[r2SCAN] InZnAg6Sr2 in C2/m, no. 12: electrons per atom (filled shells, In 5p) = 3.0, band centre from the Fermi level (filled shells, In 5p) = -2.08 eV
[r2SCAN] NH4PbCl3 in R3: electrons per atom (filled shells, Pb 6p) = 1.0, band centre from the valence band top (filled shells, Pb 6p) = -3.09 eV, electrons per atom (filled shells, Cl 3p) = 5.6, band centre from the valence band top (filled shells, Cl 3p) = -2.15 eV
[r2SCAN] InGe2TaO8 in I-4m2, no. 119: electrons per atom (filled shells, In 5s) = 0.5, band centre from the valence band top (filled shells, In 5s) = -4.91 eV, electrons per atom (filled shells, In 5p) = 0.7, band centre from the valence band top (filled shells, In 5p) = -3.28 eV, electrons per atom (filled shells, Ge 4s) = 0.5, band centre from the valence band top (filled shells, Ge 4s) = -6.93 eV
[r2SCAN+rVV10] C10H18Cl2CoN6 in P-1, no. 2: electrons per atom (filled shells, Co 3d) = 7.3, band centre from the valence band top (filled shells, Co 3d) = -2.10 eV, electrons per atom (filled shells, C 2p) = 2.8, band centre from the valence band top (filled shells, C 2p) = -5.49 eV, electrons per atom (filled shells, N 2p) = 3.6, band centre from the valence band top (filled shells, N 2p) = -5.89 eV
[r2SCAN+rVV10] C6H20N6O8Pt in P-1, no. 2: electrons per atom (filled shells, Pt 5d) = 8.5, band centre from the valence band top (filled shells, Pt 5d) = -1.40 eV, electrons per atom (filled shells, C 2p) = 2.9, band centre from the valence band top (filled shells, C 2p) = -4.69 eV, electrons per atom (filled shells, O 2p) = 4.5, band centre from the valence band top (filled shells, O 2p) = -3.65 eV
[r2SCAN] AuPdRh2Ba6 in R3, no. 146: electrons per atom (filled shells, Au 5d) = 9.9, band centre from the Fermi level (filled shells, Au 5d) = -4.71 eV
[r2SCAN] BaLaAu4 in I-4m2: electrons per atom (filled shells, Ba 5p) = 6.0, band centre from the Fermi level (filled shells, Ba 5p) = -13.68 eV, electrons per atom (filled shells, La 5d) = 2.0, band centre from the Fermi level (filled shells, La 5d) = -2.71 eV, electrons per atom (filled shells, La 4f) = 0.2, band centre from the Fermi level (filled shells, La 4f) = -2.36 eV
[r2SCAN] Sc2TiRh5B2 in P4/mbm: electrons per atom (filled shells, Sc 3d) = 1.7, band centre from the Fermi level (filled shells, Sc 3d) = -2.95 eV, electrons per atom (filled shells, Ti 3d) = 2.7, band centre from the Fermi level (filled shells, Ti 3d) = -2.77 eV, electrons per atom (filled shells, Rh 4d) = 8.2, band centre from the Fermi level (filled shells, Rh 4d) = -3.49 eV
[r2SCAN] SnTiSc2C in P4/mmm, no. 123: electrons per atom (filled shells, Sc 3d) = 1.9, band centre from the Fermi level (filled shells, Sc 3d) = -2.54 eV, electrons per atom (filled shells, Ti 3d) = 2.8, band centre from the Fermi level (filled shells, Ti 3d) = -1.99 eV, electrons per atom (filled shells, Sn 5s) = 1.4, band centre from the Fermi level (filled shells, Sn 5s) = -8.26 eV
[r2SCAN] CmZn3As3 in R-3, no. 148: electrons per atom (filled shells, Cm 6d) = 2.1, electrons per atom (filled shells, Cm 5f) = 7.2, band centre from the valence band top (filled shells, Cm 5f) = -3.61 eV, electrons per atom (filled shells, Zn 3d) = 10, band centre from the valence band top (filled shells, Zn 3d) = -7.46 eV, electrons per atom (filled shells, As 4s) = 1.7
[r2SCAN] Cu2Ni3Ac in P6/mmm, no. 191: electrons per atom (filled shells, Cu 3d) = 9.7, band centre from the Fermi level (filled shells, Cu 3d) = -3.25 eV
[r2SCAN] Tc2AcNaO8 in I-4, no. 82: electrons per atom (filled shells, O 2p) = 4.7, band centre from the valence band top (filled shells, O 2p) = -4.72 eV
[r2SCAN] Pt3RuCe4 in Pmm2, no. 25: electrons per atom (filled shells, Pt 5d) = 8.9, band centre from the Fermi level (filled shells, Pt 5d) = -3.49 eV
[r2SCAN] Ga3Zn4CuSr2 in P-4m2, no. 115: electrons per atom (filled shells, Cu 3d) = 9.8, band centre from the Fermi level (filled shells, Cu 3d) = -2.95 eV, electrons per atom (filled shells, Zn 3d) = 10, band centre from the Fermi level (filled shells, Zn 3d) = -7.45 eV, electrons per atom (filled shells, Ga 4s) = 1.6, band centre from the Fermi level (filled shells, Ga 4s) = -6.30 eV
[r2SCAN+rVV10] PuAc2Tl3Se6 in C2/m, no. 12: electrons per atom (filled shells, Pu 6d) = 2.0, electrons per atom (filled shells, Pu 5f) = 5.3, band centre from the valence band top (filled shells, Pu 5f) = -0.55 eV, electrons per atom (filled shells, Se 4p) = 4.5, band centre from the valence band top (filled shells, Se 4p) = -2.18 eV
[r2SCAN] Y2ScAuO in P4/mmm: electrons per atom (filled shells, Y 4d) = 2.1, band centre from the Fermi level (filled shells, Y 4d) = -2.14 eV, electrons per atom (filled shells, Sc 3d) = 1.7, band centre from the Fermi level (filled shells, Sc 3d) = -1.80 eV, electrons per atom (filled shells, Au 5d) = 9.5, band centre from the Fermi level (filled shells, Au 5d) = -4.62 eV
[r2SCAN] Ir5Nb2Ti in Pbam, no. 55: electrons per atom (filled shells, Ti 3d) = 2.8, band centre from the Fermi level (filled shells, Ti 3d) = -2.52 eV, electrons per atom (filled shells, Nb 4d) = 4.1, band centre from the Fermi level (filled shells, Nb 4d) = -3.68 eV, electrons per atom (filled shells, Ir 5d) = 7.9, band centre from the Fermi level (filled shells, Ir 5d) = -3.63 eV
[r2SCAN+rVV10] Ta4BTe4 in Pbam, no. 55: electrons per atom (filled shells, Ta 5d) = 4.0, band centre from the Fermi level (filled shells, Ta 5d) = -2.58 eV, electrons per atom (filled shells, B 2p) = 2.5, band centre from the Fermi level (filled shells, B 2p) = -4.03 eV, electrons per atom (filled shells, Te 5s) = 1.8, band centre from the Fermi level (filled shells, Te 5s) = -11.21 eV
[r2SCAN] InHfCu2 in P63/mmc, no. 194: electrons per atom (filled shells, Cu 3d) = 9.7, band centre from the Fermi level (filled shells, Cu 3d) = -3.66 eV, electrons per atom (filled shells, Hf 5d) = 3.2, band centre from the Fermi level (filled shells, Hf 5d) = -2.48 eV, electrons per atom (filled shells, In 5s) = 1.2, band centre from the Fermi level (filled shells, In 5s) = -6.63 eV
[r2SCAN] Ag4Sr2SbAs3 in P-4m2, no. 115: electrons per atom (filled shells, Ag 4d) = 9.8, band centre from the Fermi level (filled shells, Ag 4d) = -4.95 eV, electrons per atom (filled shells, Sb 5s) = 1.8, band centre from the Fermi level (filled shells, Sb 5s) = -9.33 eV, electrons per atom (filled shells, Sb 5p) = 3.6, band centre from the Fermi level (filled shells, Sb 5p) = -3.28 eV
[r2SCAN] AgBa3 in Cmcm, no. 63: electrons per atom (filled shells, Ba 5p) = 6.0, band centre from the Fermi level (filled shells, Ba 5p) = -14.63 eV, electrons per atom (filled shells, Ag 4d) = 9.9, band centre from the Fermi level (filled shells, Ag 4d) = -4.84 eV
[r2SCAN] BaPtAg in P-6m2: electrons per atom (filled shells, Ba 5p) = 6.0, band centre from the Fermi level (filled shells, Ba 5p) = -13.44 eV, electrons per atom (filled shells, Pt 5d) = 9.5, band centre from the Fermi level (filled shells, Pt 5d) = -2.07 eV, electrons per atom (filled shells, Ag 4d) = 9.9, band centre from the Fermi level (filled shells, Ag 4d) = -4.77 eV
[r2SCAN] NaLa2C3O9F in P-6m2, no. 187: electrons per atom (filled shells, O 2p) = 4.7, band centre from the valence band top (filled shells, O 2p) = -3.61 eV, electrons per atom (filled shells, F 2p) = 5.5, band centre from the valence band top (filled shells, F 2p) = -3.74 eV
[r2SCAN] SnHf2P in P63/mmc, no. 194: electrons per atom (filled shells, P 3p) = 3.7, band centre from the Fermi level (filled shells, P 3p) = -4.63 eV
[r2SCAN] Sr2CuO5C in I4/m, no. 87: electrons per atom (filled shells, Cu 3d) = 9.3, band centre from the valence band top (filled shells, Cu 3d) = -2.55 eV, electrons per atom (filled shells, C 2p) = 1.4, band centre from the valence band top (filled shells, C 2p) = -7.84 eV, electrons per atom (filled shells, O 2p) = 5.0, band centre from the valence band top (filled shells, O 2p) = -4.07 eV
[r2SCAN] AlPd3Y2Si4 in P-4m2, no. 115: electrons per atom (filled shells, Y 4d) = 2.1, band centre from the Fermi level (filled shells, Y 4d) = -2.76 eV, electrons per atom (filled shells, Pd 4d) = 9.2, band centre from the Fermi level (filled shells, Pd 4d) = -4.34 eV, electrons per atom (filled shells, Al 3p) = 2.2, band centre from the Fermi level (filled shells, Al 3p) = -4.61 eV
[r2SCAN+rVV10] HfCuBi2S5 in Cmc21, no. 36: electrons per atom (filled shells, S 3p) = 4.7, band centre from the Fermi level (filled shells, S 3p) = -4.13 eV
[r2SCAN+rVV10] C10H8Cl2Cu2N2 in P-1, no. 2: electrons per atom (filled shells, C 2p) = 2.6, band centre from the valence band top (filled shells, C 2p) = -6.13 eV, electrons per atom (filled shells, Cl 3p) = 5.6, band centre from the valence band top (filled shells, Cl 3p) = -3.89 eV
[r2SCAN] In2CuSr8 in C2/m, no. 12: electrons per atom (filled shells, Cu 3d) = 9.9, band centre from the Fermi level (filled shells, Cu 3d) = -2.46 eV, electrons per atom (filled shells, In 5s) = 1.7, band centre from the Fermi level (filled shells, In 5s) = -5.02 eV, electrons per atom (filled shells, In 5p) = 3.8, band centre from the Fermi level (filled shells, In 5p) = -0.89 eV
[r2SCAN] VIrPt2 in P4/mmm: electrons per atom (filled shells, V 3d) = 3.8, band centre from the Fermi level (filled shells, V 3d) = -2.45 eV, electrons per atom (filled shells, Ir 5d) = 8.0, band centre from the Fermi level (filled shells, Ir 5d) = -3.42 eV, electrons per atom (filled shells, Pt 5d) = 8.9, band centre from the Fermi level (filled shells, Pt 5d) = -4.32 eV
[r2SCAN] Mg2CuAu9 in P4/mmm: electrons per atom (filled shells, Cu 3d) = 9.8, band centre from the Fermi level (filled shells, Cu 3d) = -2.33 eV, electrons per atom (filled shells, Au 5d) = 9.8, band centre from the Fermi level (filled shells, Au 5d) = -4.80 eV
[r2SCAN] Ni2GeSi in Pmn21, no. 31: electrons per atom (filled shells, Si 3p) = 2.8, band centre from the Fermi level (filled shells, Si 3p) = -4.55 eV